First-principles data

r2SCAN+rVV10 gives the reaction O-H* + MoCl5 → O-MoCl4* + HCl at a full inhibitor layer of trimethoxy(phenyl)silane (bound by SiPh(OMe)3 + H* → SiC8H11O2* + CH4O; 2.1 per nm²) on amorphous SiO2 film surface with an areal OH density of 4.1/nm² (A = 1.45 nm² per cell) (remark: an unconfirmed saddle; one patch of a glass that a learned potential made; the slab has a lower form) a r‡(H–Cl) for the reacting atoms of 1.33 Å, a r‡(Mo–O) for the reacting atoms of 1.88 Å, a rTS(O–H), shortest of 3 reacting contacts of 0.96 Å, a TS O–H distance (reacting, longest of 3) of 1.97 Å and a r‡(Mo–Cl) for the reacting atoms of 2.74 Å.